Formula	Symmetry	Case	Theory	Remark	Result
B-tantalum(V) oxide	-	Ag-on-Ta substitution	HSE06	-	distance from the Ag atom to its nearest neighbour, O (charge +4) 1.93 Å; displacement of the Ag atom from the lattice site (charge +4) 0.30 Å; distance from the Ag atom to its nearest neighbour, O (charge +3) 1.94 Å; displacement of the Ag atom from the lattice site (charge +3) 0.29 Å; distance from the Ag atom to its nearest neighbour, O (charge -2) 2.04 Å; displacement of the Ag atom from the lattice site (charge -2) 0.10 Å
ZnInGaO4	R3m	Ag on In's site	DD-RSH-CAM	-	distance from the Ag atom to its nearest neighbour, O (charge +2) 2.00 Å; displacement of the Ag atom from the lattice site (charge +2) 0.02 Å; distance from the Ag atom to its nearest neighbour, O (charge +1) 2.02 Å; displacement of the Ag atom from the lattice site (charge +1) 0.03 Å; distance from the Ag atom to its nearest neighbour, O (charge 0) 2.18 Å; displacement of the Ag atom from the lattice site (charge 0) 0.01 Å
monoclinic zirconium oxide	P21/c, #14	Ag-on-Zr substitution	r2SCAN	-	distance from the Ag atom to its nearest neighbour, O (charge -3) 2.25 Å; displacement of the Ag atom from the lattice site (charge -3) 0.10 Å
HfO2	Pca21	interstitial Ag	HSE06	the guest may have taken a host atom's site; this charge state isn't settled	distance from the Ag atom to its nearest neighbour, O (charge -2) 2.33 Å
corundum-type gallia	-	Ag-on-Ga substitution	HSE06	-	distance from the Ag atom to its nearest neighbour, O (charge +2) 1.98 Å; displacement of the Ag atom from the lattice site (charge +2) 0.17 Å; distance from the Ag atom to its nearest neighbour, O (charge +1) 1.98 Å; displacement of the Ag atom from the lattice site (charge +1) 0.09 Å; distance from the Ag atom to its nearest neighbour, O (charge 0) 2.07 Å; displacement of the Ag atom from the lattice site (charge 0) 0.02 Å
bixbyite yttrium(III) oxide	-	interstitial Ag	DD-RSH-CAM	-	distance from the Ag atom to its nearest neighbour, O (charge +3) 2.20 Å; distance from the Ag atom to its nearest neighbour, O (charge +2) 2.20 Å; distance from the Ag atom to its nearest neighbour, O (charge +1) 2.37 Å